DFT results

## the reaction BHCl2* → BCl2* + H* on Rh(211)
rev-vdW-DF2 results
remark: not checked against measurements
energy of reaction with all species adsorbed separately: -0.25 eV

## CHCHCHCHCH(ads) → CHCHCH(ads) + C2H2(ads) on Cu(111)
r²SCAN+rVV10//rev-vdW-DF2 results
remark: not checked against measurements
energy of reaction with all species adsorbed separately: 0.67 eV

## the reaction Mo(N(CH3)2)4* → Mo(CH3NCH2)(N(CH3)2)3* + H* on Mo(110) precovered with 24.0 B per nm², 1.75 nm² cell
rev-vdW-DF2 results
remark: this method puts whole depositions too far uphill; the search may have missed a lower arrangement of the layer
energy of reaction with all species adsorbed separately: -1.02 eV

## H-terminated Si(100)-(2×1) (one H per dimer atom), etch step (*Si)2(*SiH)CH + F2(g) → (*Si)2CHF + *SiHF (F2 breaking the C-Si dimer bond; C in place of the reacting Si atom), periodic slab with a lateral area of 1.18 nm²
rev-vdW-DF2//r²SCAN+rVV10 results
remark: not checked against measurements; the product probably lies well above its usual form
ΔE (separated reactants → product): -6.02 eV

## reaction Ru(CH2CHCH2)2(cod)* + O* → Ru(CH2CHCH2)(cod)* + CH2CHCH2O* on Ru(0001), cod: 1,5-cyclooctadiene
RPBE//rev-vdW-DF2 results
remark: this method puts whole depositions too far uphill
energy of reaction with all species adsorbed separately: -0.49 eV

## β-Si3N4(0001) with 6.0 NH2 and 6.0 NH per nm², etch step (*N)2SiF2 + H2(g) → (*N)SiHF2 + *NH (H2 breaking the Si-N back bond; once the site has reacted with 1 HF; the site also has a dative bond to *NH2), 1.50 nm² cell
ωB97M-V//r²SCAN+rVV10 results
remark: not checked against measurements; other bonds change too
ΔE_rxn (separated reactants → product): -0.11 eV
product energy relative to the isolated reactants, at the most favourable site found: -0.11 eV

## Al(C2H5)2(a) → Al(C2H5)(a) + C2H5(a) at the Al-terminated Al3Ta(110) surface
rev-vdW-DF2 results
remark: this method puts whole depositions too far uphill
energy of reaction with all species adsorbed separately: 0.23 eV

## dissociation of adsorbed OH into adsorbed H and O on Ir(111)
rev-vdW-DF2 results
remark: not checked against measurements
energy of reaction with all species adsorbed separately: -0.26 eV

## reaction CN* → C* + N* on Mo/Si-terminated tetragonal MoSi2(110)
RPBE//rev-vdW-DF2 results
remark: not checked against measurements
energy of reaction with all species adsorbed separately: -1.12 eV

## InP(001) 2×2 surface under H coverage, reaction H(g) + H* → H2(g) (abstraction by a radical) at a surface P atom, one H per dimer, 1.39 nm² cell
r²SCAN+rVV10 results
remark: not checked against measurements
overall reaction energy, from separated reactants to separated products: -1.35 eV
reaction energy ΔE, separated reactants → adsorbed products (before desorption): -1.42 eV
E_des of the gaseous product: 0.08 eV

## H-covered Ge(001)-2×1, strained by −3.0% in its plane, reaction H* + H* → H2(g) (recombinative desorption) with one atom from each of two neighbouring top atoms that aren't dimerised (GeH-H and GeH-H), 2.41 nm² cell
r²SCAN+rVV10 results
remark: not checked against measurements
overall reaction energy, products separated: -0.06 eV
reaction energy with products still adsorbed: -0.07 eV
E_des of the gaseous product: 0.01 eV

## the reaction WHO2Cl* → WO2Cl* + H* on W(110)
optB88-vdW//rev-vdW-DF2 results
remark: this method puts whole depositions too far uphill
energy of reaction with all species adsorbed separately: -0.45 eV

## Cl/Si(001)-(2×1), Cl-covered everywhere but the reaction site, reaction SiH2(g) → SiH2* (addition to dangling bonds; the Si atom bridges the two sites) at the two atoms of one dimer (bare Ge and bare Ge), 2.36 nm² slab cell
HSE06-D3(BJ)//r²SCAN+rVV10 results
remark: not checked against measurements; a structure isn't fully relaxed
reaction energy ΔE, separated reactants → product: -3.51 eV

## amorphous SiBCN with 8 at.% H (Si28B24N54C8H10 model), reaction Si-N + NH3 → Si-NH2 + H-N of one molecule with one Si-N bond, one site chosen for a low TS energy: bond length 1.71 Å, Si under attack bound to 2 N and 1 C, departing N bound to 3 Si at 112° and 114° from the bond
r²SCAN on r²SCAN+rVV10 geometries results
remark: the same calculation in r2SCAN+rVV10 missed its lab check on reaction energies; the glass is a bond-switching model; this glass's gap and easiest reactions may be those of defects; the attacked bond doesn't fully break
overall reaction energy from the free gas molecule and guest-free glass to the product (negative if downhill): -0.71 eV

## amorphous SiO2 with 4.1 OH per 100 Å² of surface, reaction O-[C4H12NSi]* + MoOCl4 → O-MoCl4(O[C4H12NSi])* at a full inhibitor layer of bis(dimethylamino)dimethylsilane (bound by SiMe2(NMe2)2 + H* → SiC4H12N* + C2H7N; 2.1 per nm²), lateral cell area: 1.45 nm²
HSE06-D3(BJ)//r²SCAN+rVV10 results
remark: not checked against measurements; one patch of a glass that a learned potential made; the slab has a lower form
energy change of reaction from isolated reactants to adsorbed products: 0.19 eV

## the reaction CH3N(CH3)CH2CN(CH3)CH3* → CH3N(CH3)CH2C* + N(CH3)2* on Al/Ni-terminated NiAl(110)
r²SCAN+rVV10//rev-vdW-DF2 results
remark: not checked against measurements
energy of reaction with all species adsorbed separately: -0.22 eV

## elementary step cyclo[CH2CH2CH2CH2CH2CH2CH2CH]* → cyclo[CH2CH2CH2CH2CH2CH2CHCH]* + H* on the Al/Ir-terminated IrAl(110) surface
r²SCAN+rVV10//rev-vdW-DF2 results
remark: not checked against measurements
energy of reaction with all species adsorbed separately: -0.90 eV

## bare α-MoO3(010), ligand transfer O* + Hhfac → O-H* + hfac*, which hands hfac to a top Mo atom (originally bonded to 6 O), 1.29 nm² cell
r²SCAN+rVV10 results
remark: not checked against measurements; a surface atom is also pulled from its site; the slab may be too thin
ΔE_rxn (separated reactants → product): 0.38 eV

## hydroxylated m-ZrO2(-111) with 4.5 bridging OH/nm², reaction O-H* + hexyne → O-(hexyne·H)* (hexyne = 3-hexyne), lateral cell area: 1.33 nm²
ωB97M-V//r²SCAN+rVV10 results
remark: not checked against measurements
reaction energy with the products still adsorbed and the surface annealed, referenced to the separated reactants: -1.09 eV

## Al(N(CH3)2)Br2* → Al(N(CH3)2)Br* + Br* on the Al-terminated Al3Ti(110) surface
optB88-vdW//rev-vdW-DF2 results
remark: this method puts whole depositions too far uphill
energy of reaction with all species adsorbed separately: 0.15 eV